Simulation summary

La4Zn4Si3Ge (space group Imm2, orthorhombic) / LDA (remark: doubtful: it includes the strain energy of another functional's geometry) / E_f: -0.66 eV per atom
Co2PdNi4 (11-20) surface (space group R-3m, rhombohedral), t_film = 6.3 Å / r2SCAN+rVV10 / magnetic moment: 1.06 μB/atom
In2Ga3Al2N7 (space group Cm, monoclinic), neutral N-site vacancy (next to 2 Al, 1 Ga and 1 In), 42 atoms/cell / vdW-DF-cx / calculated widest band gap in the vicinity of the Fermi level: 1.840 eV / calculated energy gap between occupied and unoccupied states: 0.000 eV
Mg2RhAl3 (space group P63/mmc) / PET-OMat-S (machine-learned potential) / volume per atom: 17.0 Å³ per atom
PbCd2Te3 (space group Pmn21), neutral Te vacancy (next to 3 Cd and 1 Pb), 24-atom cell / DD-RSH-CAM+SOC / calculated widest band gap in the vicinity of the Fermi level: 1.141 eV / calculated energy gap between occupied and unoccupied states: 1.141 eV
KLiSeO4 (space group Imm2, orthorhombic) / HSE06 / calculated electronic band gap: 5.85 eV
TaIrSi (space group Pnma, orthorhombic), W at the Ta position, 1-in-8 replacement / MACE-MPA-0 (machine-learned potential) / ΔE_sub: 1.27 eV
CdZn2S2Te (space group P3m1, trigonal) / HISS / calculated electronic band gap: 1.51 eV
Mg5TiIr6, (001) film, about 13 Å thick ({110} on the underlying cubic axes), with In for the outermost Mg / PBEsol / D(E) averaged from about 0.2 eV below to about 0.2 eV above E_F: 0.505 states/eV per atom
WRh3 (space group I4/mmm, tetragonal) / HSE06 (remark: doubtful: it includes the strain energy of another functional's geometry) / E_f: -0.32 eV per atom
CrAl4, (101) film, about 12 Å thick ({215} on the underlying tetragonal axes), with Ga for the outermost Al / r2SCAN (remark: doubtful) / work function Φ: 4.43 eV
Cr6InSi (space group Pm-3, cubic) / r2SCAN / D(E) averaged from about 0.4 eV below to about 0.4 eV above E_F: 0.680 states/eV per atom